{"formula": "reaction Al(hfac)Cl2* → Al(hfac)Cl* + Cl* on Al-terminated θ-CuAl2(001)", "case": "hfac: hexafluoroacetylacetonate", "xc": "rev-vdW-DF2", "transition-state Al–Cl bond length for the bond being broken [Å]": 3.98, "TS imaginary mode frequency with a frozen slab (absolute value) [cm^-1]": 49, "net charge on the adsorbate at the saddle point (Bader partitioning) [e]": -2.18, "E_ZPE(TS) − E_ZPE(IS) [eV]": -0.01}
{"formula": "amorphous Si3N4 with 4.3 NH2 and 4.3 NH per nm²", "case": "reaction [C6H4N3]* + HfCp(NMe2)3 → NMe2* + [C6H4N3]Hf(C5H5)(NMe2)2 (HfCp(NMe2)3 = (cyclopentadienyl)tris(dimethylamido)hafnium) at a full inhibitor layer of benzotriazole (bound by benzotriazole + NH2* → C6H4N3* + NH3; 3.4 per nm²), 1.16 nm² cell, gas at 10 Pa", "xc": "transition-state theory on r2SCAN+rVV10", "remark": "not checked against measurements; from a constrained structure, not a true saddle; its edge-sharing tetrahedra may be unusually reactive; one patch of a glass that a learned potential made; the final products' energy is unknown; the slab has a lower form; with estimated vibrations", "log10 of the site-normalized net reaction rate in s⁻¹ at 150 °C, with competing channels neglected": -55.9, "log10 of the site-normalized net reaction rate in s⁻¹ at 250 °C, with competing channels neglected": -46.1, "log10 of the site-normalized net reaction rate in s⁻¹ at 350 °C, with competing channels neglected": -39.4}
{"formula": "non-crystalline ZrSiO4", "case": "reaction Si-O + H2O → Si-OH + H-O of one molecule with one Si-O bond, at one 1.62 Å bond picked for a low product, with the attacked Si bonded to 4 O, and the leaving O to 1 Si and 2 Zr at angles of 90° and 171° to the bond", "xc": "r2SCAN+rVV10", "remark": "a learned potential made the glass; the attacked bond doesn't fully break; a higher saddle may lie on the way", "computed band gap E_g at Γ for the transition structure [eV]": 4.31}
{"formula": "porous organosilicate glass (SiCOH) with two methyl groups to three Si (modelled as Si27C18O45H54)", "case": "one He atom, at one cell's lowest site, centred 2.72 Å from the nearest atom of the undisturbed glass, closest contact He to H 2.75 Å, at rest", "xc": "r2SCAN+rVV10", "remark": "the glass is a bond-switching model", "harmonic wavenumber ν̃ of the highest-frequency guest mode in a rigid glass matrix [cm^-1]": 110}